First-principles data

| compound | space group | functional | cell volume per atom [A^3/atom] |
|---|---|---|---|
| NbTe2IBr | P-1 | rVV10 | 31.4 |
| InTaSe4 | P2/c | HSE06 | 24.9 |